We ran HSE12s on Pb3MoO6 in C2/m (-3% biaxial strain in the (001) plane, other dimensions held) and found that its absorption edge at α = 10 μm⁻¹ is 2.829 eV, its optical reflectance for 589 nm light is 24.73 %, its index of refraction n for 589 nm light is 2.979, its k at 589 nm is 0.004, its index of refraction n for 193 nm light is 2.107 and its k at 193 nm is 1.397.